Calculated properties

amorphous indium zinc oxide with an atomic In:Zn ratio of 1:2, Zn atom (bonded to 4 O; 2.73 Å from the defect) at an O vacancy (charge 0; the missing O was bonded to 1 In and 3 Zn; nearest metals Zn at 1.7 Å, Zn at 1.8 Å, In at 2.2 Å, Zn at 2.7 Å and In at 3.0 Å) / HSE06 on r2SCAN geometries (remark: such values missed their lab check; a learned potential made the glass; it may ionize in a larger cell; includes a lasting rearrangement of the glass) / quadrupole coupling C_Q of ⁶⁷Zn 20.9 MHz
reconstructed OH-terminated amorphous SiO2 after addition of HF at 2.8 per nm², recoil ejection of SiF2 from the surface, whole SiF2 group kicked along the outward surface normal, 2 Si–O bonds to the surface, group's Si atom 3.09 Å below the topmost atom, 1.45 nm² cell, 0 K / RPBE on r2SCAN geometries (remark: not checked against measurements; a learned potential made the glass) / frozen-atom removal energy (to take neutral SiF2 far away with every atom frozen) 8.86 eV
4H-carborundum, nearest-neighbor Ga_Si–Ti_Si pair, 4H, Q = -1, Si–C bonds of 1.89–1.90 Å (4 bonds) at one Si site and 1.88–1.89 Å (4 bonds) at the other / DFT (r2SCAN) (remark: such values missed their lab check) / initial-state Si 2p binding-energy shift from the perfect crystal (one atom 3.5 Å from the defect's centre) -0.49 eV / initial-state Si 2p binding-energy shift from the perfect crystal (mean over 2 atoms 4.1 Å from the defect's centre, the lower in value of 2 sorts there) -0.47 eV / initial-state Si 2p binding-energy shift from the perfect crystal (mean over 2 atoms 4.1 Å from the defect's centre, the higher in value of 2 sorts there) -0.27 eV / initial-state C 1s binding-energy shift from the perfect crystal (one atom 4.4 Å from the defect's centre) -0.09 eV / initial-state Si 2p binding-energy shift from the perfect crystal (one atom 4.6 Å from the defect's centre) -0.26 eV
gas-phase abstraction pathway from MoF5 + SiCl3 to MoF4 + SiCl3F / CCSD(T)//ωB97X-D3(BJ) (remark: the same calculation in ωB97M-V missed its lab check on transition metals' reaction enthalpies) / reaction enthalpy at 298 K -261.7 kJ/mol